| crystal | case | theory | remark | result |
|---|---|---|---|---|
| adsorbate-free Mo (110) facet | surface Mo atom (bonded to 10 Mo, and to C of the adsorbate; 0.1 Å above the adsorbate-free surface's top heavy atom; one of 2 alike) beside intact adsorbed SiMe3(NHSiMe3), surface concentration Γ = 0.89 nm⁻² | PBEsol ΔSCF on r²SCAN+rVV10 geometries | its lab check passed, but had no case like this | Mo 3d5/2 BE (vs. E_F, one-point calibration to experiment) 227.72 eV; Mo 3d5/2 BE shift from the substrate signal -0.18 eV |
| Si(100)-(2×1), with one NH2 and one H on each dimer, and every NH2 on the same side of the row | Mo atom (bonded to 2 O and 2 Cl, and to 2 N of the surface) of intact adsorbed MoO2Cl2, coverage 0.85 per nm² | HSE06 ΔSCF on r²SCAN+rVV10 geometries | its lab check passed, but had no case like this; its calibration, in a metal, may not carry over; at best metastable, as a reacted form is lower; less sure, as electrons probably drifted into a level that the hole pulls down; functionals disagree widely; less sure for a transition metal in a compound | Mo 3d5/2 binding energy (referenced to the vacuum level of the adsorbate-free surface, calibrated to one measured line) 236.25 eV |